DFT results

NpAg3Se4 in C2/m / r²SCAN / N(E_F) including spin-orbit coupling: 0.34 per eV per atom
Pt5BaGe3 in Cmcm / r²SCAN / N(E_F) including spin-orbit coupling: 0.39 per eV per atom
BiGaBa2P in P2_1/m / r²SCAN+rVV10 / N(E_F) including spin-orbit coupling: 0.43 per eV per atom
Bi2InAu9 in P-1 / r²SCAN / N(E_F) including spin-orbit coupling: 0.32 per eV per atom
Y3Ru2Pt in P4/mmm / r²SCAN / N(E_F) including spin-orbit coupling: 0.37 per eV per atom / E_coh (SOC): 5.59 eV per atom
AuRh5Ti2 in Pbam / r²SCAN / N(E_F) including spin-orbit coupling: 0.65 per eV per atom
PtNiFeTi in Pmmm / r²SCAN / N(E_F) including spin-orbit coupling: 0.34 per eV per atom / E_coh (SOC): 5.30 eV per atom
Rh3Ca2Sb in R-3m / r²SCAN / N(E_F) including spin-orbit coupling: 0.53 per eV per atom
IrSrBa14 in Imm2 / r²SCAN / N(E_F) including spin-orbit coupling: 0.83 per eV per atom
Cu6Pt5 in P1 / r²SCAN / N(E_F) including spin-orbit coupling: 0.61 per eV per atom / E_coh (SOC): 4.59 eV per atom
AuRhSb4 in P2_1/c / r²SCAN / N(E_F) including spin-orbit coupling: 0.18 per eV per atom
TaIr2Cu in I4/mmm / r²SCAN / N(E_F) including spin-orbit coupling: 0.51 per eV per atom / E_coh (SOC): 6.55 eV per atom
Pb3Lu5 in P6_3/mcm / r²SCAN / N(E_F) including spin-orbit coupling: 0.50 per eV per atom
Cu3GaTe4 in Pmn21 / r²SCAN+rVV10 / N(E_F) including spin-orbit coupling: 0.51 per eV per atom
Y6BiAs3P2 in C2/m / r²SCAN+rVV10 / N(E_F) including spin-orbit coupling: 0.11 per eV per atom
UInFeSe3 in Cmcm / r²SCAN+rVV10 / N(E_F) including spin-orbit coupling: 0.50 per eV per atom
In3Au8Ca in R3m / r²SCAN / N(E_F) including spin-orbit coupling: 0.47 per eV per atom
SnIr2Y2 in Immm / r²SCAN / N(E_F) including spin-orbit coupling: 0.59 per eV per atom
Ta2Sc3C4 in C2/m / r²SCAN / N(E_F) including spin-orbit coupling: 0.32 per eV per atom / E_coh (SOC): 7.09 eV per atom
Sn3Te in P4/mmm / r²SCAN+rVV10 / N(E_F) including spin-orbit coupling: 0.39 per eV per atom
Sc3HfAl8 in P3m1 / r²SCAN / N(E_F) including spin-orbit coupling: 0.47 per eV per atom / E_coh (SOC): 4.41 eV per atom
Sn4Au3MgSr2 in P-4m2 / r²SCAN / N(E_F) including spin-orbit coupling: 0.35 per eV per atom
AuAg5Te6 in C2/m / r²SCAN+rVV10 / N(E_F) including spin-orbit coupling: 0.47 per eV per atom
Sn3PtY in I4mm / r²SCAN / N(E_F) including spin-orbit coupling: 0.25 per eV per atom